DFT results

Cr$_4$K$_3$S$_8$ (R3m) was studied in r2SCAN meta-GGA, where its calculated E$_g$ equals 0.00 eV.
Within DD-r2SCANH, magnesium metasilicate (Cc) is found to have an energy by which the lowest direct gap exceeds the band gap with the DD-r2SCANH functional of 0.00 eV.
Pd2GaSn (Pmn21) was studied in r2SCAN meta-GGA, where its atomic volume equals 17.6 A^3/atom.
AlSn$_7$Zn$_2$ (P$\bar{1}$) was studied in r2SCAN meta-GGA, where its theoretical density equals 5.53 g/cm³, its decomposition energy ΔE$_d$ (compound minus competing phases) equals 38 meV per atom, its energy of cohesion equals 2.90 eV atom⁻¹ and its D(E$_F$) equals 0.13 per eV per atom.
thorium nitride iodide (P4/nmm) was studied in optB88-vdW, where its E$_{form}$ equals -1.93 eV atom⁻¹.
Within r2SCAN meta-GGA, Ta2H (C222) is found to have an atomic volume of 12.8 A^3/atom.
Within r2SCAN+U, ClFeKLaO$_3$ (P4/nmm) is found to have a maximum local magnetic moment of 3.59 μB, a net magnetization of 0.00 T and a magnetic energy difference ΔE = E$_{other}$ − E$_{FM}$ (lowest-energy other order) of -91 meV per magnetic atom.
RbTaTe$_3$ (P6$_3$/mmc) was studied in r2SCAN meta-GGA, where its Fermi-level density of states normalized to its average on the emptier side equals 0.57 and its emptier-side mean DOS ⟨N(E)⟩ equals 0.59 per eV per atom.